DFT results

Li5I2Br3 [I4/mmm] by r²SCAN → formation energy from the elements -1.57 eV atom⁻¹